Compound	Symmetry	Functional	Result
Cu2Fe3Sb(PO4)6	P1, No. 1	r2SCAN+U	E_form -2.04 eV atom⁻¹
Rb3ZrF7	Cm, No. 8	HSE06	calculated energy band gap 8.12 eV